DFT results

ZrV2Te4 [#8] by LDA => largest on-site spin moment 2.326 μ_B
PtAgCuAl [#47] by RPA@r2SCAN => ΔE_f -0.4 eV per atom
Co7Pd2 [#189] by PET-OMat-S (machine-learned potential) => ΔE_f 0.1 eV per atom
Sc4InAl2N7 [#166] by PBEsol => electron effective mass 0.41 mₑ
Y3Ni3Zn2N2 [R-3m] by PBEsol => ΔE_f -0.4 eV per atom
Sr2LaTaO6 [#12], -2% (001) biaxial strain by HSE06 => mean atomic volume 15 Å³/atom
ScY2Ga2N5 [#44], at the lattice parameters of ScIn2Ga2N5 by HSE06 => calculated band gap 2.5 eV
Sc2GeS [P3m1] by MACE-MPA-0 (machine-learned potential) => mean atomic volume 19 Å³/atom
antiperovskite Sr3SnO by PBEsol => longitudinal sound velocity v_l (polycrystalline) 4.492 km/s, transverse wave speed c_T in a polycrystalline solid 2.790 km/s, θ_D^el 307.0 K
Hf2CN [#12], at 1.5 GPa by LAK => D(E) averaged from about 0.2 eV below to about 0.2 eV above E_F 0.205 states/eV per atom
MnCu3Zn4 [#123], +1.5% (100) biaxial strain by PBEsol => D(E) averaged from about 0.2 eV below to about 0.2 eV above E_F 0.348 states/eV per atom, spin polarization P close to the Fermi level -18.67 %, largest on-site spin moment 2.700 μ_B, energy difference ΔE with respect to the unstrained lattice 3.190 meV atom⁻¹, mean in-plane stress σ_∥ (positive = tensile) 2.792 GPa
C8H32N4O16P4 [I-4], at 2 GPa by r2SCAN+D3(BJ) => mean atomic volume 8 Å³/atom
Hf4InC2Sb [#187], at 7.5 GPa by HSE06 (remark: doubtful: the average over energy may be far from the value at the Fermi level itself, and can even change the other way) => D(E) averaged from about 0.2 eV below to about 0.2 eV above E_F 0.245 states/eV per atom
Zr5Ni4Al [#83], under uniaxial strain of -0.8% in the [110] direction by r2SCAN => unit-cell edge length c 3.321 angstrom, density ρ 7.033 g/cc, ⟨d_NN⟩ 2.646 angstrom, minimum first-shell distance around Ni 2.562 angstrom, largest Ni–ligand distance in the first coordination shell 2.860 angstrom, mean strain normal to the load axis 0.282 %
C7H9NO2Se [P1], +2.4% uniaxial strain along [001] by PET-OMAD-S+D3(BJ) (machine-learned potential) => energy difference ΔE with respect to the unstrained lattice 0.492 meV atom⁻¹, tension-positive uniaxial stress 0.628 GPa
oxygen (O) [#136] by rVV10 (remark: doubtful: two programs disagree under rVV10) => mean atomic volume 17 Å³/atom
Hf2PtGe [#11] by r2SCAN => D(E) averaged from about 0.2 eV below to about 0.2 eV above E_F 0.547 states/eV per atom
copper cadmium tin selenide (Cu2CdSnSe4) [#39] by r2SCAN => density ρ 5.642 g/cc, ⟨d_NN⟩ 2.444 angstrom, lattice parameter along the a axis 8.264 angstrom, cell parameter along the b axis 8.304 angstrom, unit-cell edge length c 11.56 angstrom [lab value: Cu2CdSnSe4 (tetragonal, I-42m): density 5.76 g/cm³ (experimental)]
zinc sulfide (ZnS) [#156], -1.6% (11-20) biaxial strain by PET-OMAD-S (machine-learned potential) => energy difference ΔE with respect to the unstrained lattice 4.206 meV atom⁻¹, mean in-plane stress σ_∥ (positive = tensile) -2.202 GPa
ReCo2Ge [#225], at the lattice parameters of MnCo2Ge by r2SCAN => magnetization M 1.2 μB/atom
ZnGaF5 [Immm], -1.5% uniaxial strain along [100] by PBEsol => calculated E_g (direct) 4.053 eV
Co4Al3Si [#123] by LDA => ΔE_f -0.7 eV per atom
Hg4S3Se [#156] by SevenNet-l3i5 (machine-learned potential) => softest optical mode frequency at q = 0 (negative if unstable) 19.93 cm⁻¹
CdPbAs2 [I-42d] by optB88-vdW => arithmetic mean of the Voigt and Reuss shear moduli 16.80 GPa, polycrystalline Young's modulus (Hill) 44.38 GPa, C11 54.88 GPa, C12 35.04 GPa, C13 34.07 GPa, C33 55.87 GPa
TiFePd2 [#139] by HSE06 => mean atomic volume 15 Å³/atom
Cu2HgGeSTe3 [Cm] by vdW-DF3-opt1 => D(E) averaged from about 0.2 eV below to about 0.2 eV above E_F 0.075 states/eV per atom
Mn3Si [Fm-3m], +1% biaxial strain in the (001) plane by MACE-MPA-0 (machine-learned potential) => energy difference ΔE with respect to the unstrained lattice 1.419 meV atom⁻¹, mean in-plane stress σ_∥ (positive = tensile) 2.082 GPa
NbPtNi2Al4 [#160] by SevenNet-0 (machine-learned potential) (remark: without LO-TO splitting) => maximum zone-center phonon frequency (no LO-TO splitting) 344 cm⁻¹
Pd6AuAg [#123] by WC (remark: doubtful) => D(E) averaged from about 0.2 eV below to about 0.2 eV above E_F 1.080 states/eV per atom
Cs3NbO4 [#121] by r2SCAN => ΔE_f -2.4 eV per atom
Cs2SiH6 [#225], under uniaxial strain of -2% in the [001] direction by GAM => calculated band gap 2.1 eV
CoCu7 [#10] by PET-OMat-S (machine-learned potential) (remark: without LO-TO splitting) => maximum zone-center phonon frequency (no LO-TO splitting) 260 cm⁻¹